First-principles data

rigid-ion Morse (force field) gives MgZnO$_2$ (space group Cm) (+1.2% uniaxial strain along [010]) a strain energy per atom of 0.458 meV/atom and a longitudinal stress in uniaxial tension (+) or compression (−) of 0.999 GPa.
HSE06@PBE predicts that CsPbF$_3$ (space group Pm-3m) (on the lattice of CsCaF3) has a calculated band gap of 2.27 eV.
DFT-PBEsol predicts that FeBi$_2$S$_4$ (space group Pnma) (at 3 GPa) (remark: doubtful) has a V/N of 19.1 Å3/atom.
r2SCAN0 gives Cu$_3$TaAs$_2$I$_2$ (space group Cmm2) a calculated band gap of 1.92 eV.